| compound | symmetry | system | method | remark | result |
|---|---|---|---|---|---|
| Sn4ZrS4Se6 | #156 | - | rVV10 | - | volume per atom 25.5 Å³ per atom |
| GaSbSSe3 | #1 | - | DFT-HSE06 | without LO-TO splitting | top zone-centre optical mode 362 cm^-1 |
| Y3SbS2 | #71 | - | DFT-PBEsol | without LO-TO splitting | top zone-centre optical mode 281 cm^-1 |
| Ti3Zn2Si | P4/mmm | - | DFT-PBEsol | without LO-TO splitting | top zone-centre optical mode 370 cm^-1 |
| YAgSn2S4 | #10 | - | DFT-PBEsol | doubtful | ε∞ (isotropic average) 13.60; zero-frequency electronic refractive index (directional average) 3.688 |
| TaNi2Si2 | I4/mmm | - | RPA@r2SCAN | - | formation enthalpy -0.42 eV/atom |
| Zr2VB4 | #71 | biaxially strained by +2.4% in the (001) plane | PET-OMAD-S (machine-learned potential) | - | lowest Γ-point phonon frequency excluding acoustic modes (imaginary reported as negative) 168.7 cm^-1 |
| RbInPH | #186 | - | DFT-PBEsol | - | θD^el 261.1 K |
| DyGeTe3 | #162 | - | rVV10 | - | density ρ 6.004 g/cm3; average nearest-neighbor distance ⟨dNN⟩ 2.722 Å; length of lattice vector a 7.348 Å; c 7.310 Å; average distance from the Dy site to its 6 nearest neighbors 3.152 Å |
| InGa2N3 | #156 | +2.4% equibiaxial strain in (0001), other strain components zero | SevenNet-l3i5 (machine-learned potential) | - | strain energy per atom 16.56 meV per atom; direction-averaged in-plane stress σip (positive for tension) 7.987 GPa |
| KBaBiI6 | #149 | - | WC | without LO-TO splitting | top zone-centre optical mode 123 cm^-1 |
| NaLiCdSiS2Se2 | #1 | - | PET-MAD-S 1.6 (machine-learned potential) | - | lowest Γ-point phonon frequency excluding acoustic modes (imaginary reported as negative) 56.81 cm^-1 |